Y3Sc2AlIn2N8 (P2/m) by optB88-vdW (remark: doubtful: it includes the strain energy of another functional's geometry) -> mixing energy relative to Y₃Sc₃In₂N₈ and Y₃Al₃In₂N₈ in the P2/m structure 9.881 meV atom⁻¹